| formula | space group | case | functional | direction-averaged lattice thermal conductivity at 300 K from the phonon BTE with a machine-learning interatomic potential [W/m·K] | maximum directional lattice thermal conductivity κ_lat at T = 300 K (BTE with MLIP force constants) [W/m·K] | κL along the lowest-κ direction at 300 K (MLIP, BTE) [W/m·K] | lattice thermal conductivity anisotropy ratio κ_max/κ_min at 300 K (BTE, machine-learned potential) | isotopically pure mean κL at 300 K (MLIP, BTE) [W/m·K] | phonon ⟨Γ/ω⟩ at 300 K (MLIP, BTE) [%] |
|---|---|---|---|---|---|---|---|---|---|
| BeInAsTe | Pmm2, no. 25 | temperature: 300 | Boltzmann equation in PET-MAD, on a structure that the potential relaxed and DFT didn't | 13.27 | 17.05 | 10.97 | 1.55 | 13.85 | 0.67 |
| Mg3Pt4Be16Cd | P-43m | temperature: 300 | Boltzmann equation in PET-MAD, on a structure that the potential relaxed and DFT didn't | 8.70 | 8.70 | 8.70 | 1.00 | 8.78 | 1.01 |